First-principles data

PET-MAD (a learned potential) run on a Σ13(320) grain boundary in Cu with S for its roomy atom, in a 2-fold cell finished: segregation energy per defect = -0.293 eV, grain-boundary energy γ_GB = 0.731 J/m2, grain-boundary free volume = 0.615 Å